Computed values

AM05 gives rhombohedral Zr$_3$NO (R$\bar{3}$) an electronic density of states near the Fermi level (within about 0.2 eV) of 0.495 states/eV per atom.

DFT (PBEsol) predicts that Sb3AuO6 (P2/m) has a mean atomic volume of 14.8 A^3/atom.

In the lab, Pt (cubic, Fm-3m) shows a density of 21450 kg/m³, or 21.45 g/cm³ (293 K). r2SCAN meta-GGA predicts that rhombohedral platinum (Pt) (R$\bar{3}$m) has a crystal density of 21.10 g/cm3, an average nearest-neighbor distance of 2.753 Å, a cell length a of 2.753 Å, a length of lattice vector c of 21.05 Å and a mean bond length between the Pt site and its 12 nearest neighbours of 2.791 Å.

GFN1-xTB (tight binding) predicts that tetragonal ordered Ge$_{0.125}$Si$_{0.875}$ (I$\bar{4}$2m) has a lowest optical-branch frequency at the BZ center (negative for an imaginary mode) of 107.0 cm-1.

r2SCAN meta-GGA gives orthorhombic GeSc$_2$S$_4$ (Cccm) a mean atomic volume of 20.7 A^3/atom.

SevenNet-l3i5 (machine-learned potential) predicts that hexagonal V$_3$Ti$_2$N$_5$ (P$\bar{6}$m2) has a mean atomic volume of 9.2 A^3/atom.

r2SCAN-L gives tetragonal CuFeTa$_2$ (P4/mmm) a formation enthalpy of 0.01 eV per atom.

PET-OMAD-S+D3(BJ) (machine-learned potential) predicts that orthorhombic GaInS$_3$ (Cmc2$_1$) (+1% [001] uniaxial strain, lateral dimensions fixed) has a total energy per atom referenced to zero strain of 0.808 meV atom⁻¹ and a uniaxial stress (tension positive) of 1.206 GPa.

r2SCAN+D3(BJ) predicts that trigonal W$_3$NbS$_7$Te (P3m1) has a mean atomic volume of 19.1 A^3/atom.

PET-OMat-S (machine-learned potential) gives orthorhombic Si$_2$CN$_4$ (Aea2) (ε$_{biax}$ = -3% in the (010) plane) a mean atomic volume of 12.9 A^3/atom.

WC predicts that orthorhombic aluminum tetraoxycarbide (Al$_4$CO$_4$) (Cmc2$_1$) (remark: doubtful) has a direction-averaged hole mass m$_h$ (harmonic mean) of 5.271 m₀.

rev-vdW-DF2 predicts that monoclinic AsFBr$_2$ (Cm) (remark: without LO-TO splitting) has a maximum zone-center phonon frequency (no LO-TO splitting) of 510 cm-1.